Simulation summary

TASK run on O interstitial near the amorphous HfO2/amorphous In2O3 interface, 1.4 Å into the amorphous In2O3 from interface 1, bonded to 2 In + 1 O at charge +2, bonded to 4 In at charge -2 (remark: one site in one model; the glass itself may hold the carrier; not converged with the cell's size; the same calculation in HSE06 missed its lab check) finished: 0/-2 CTL referenced to the VBM of amorphous In2O3 = 0.88 eV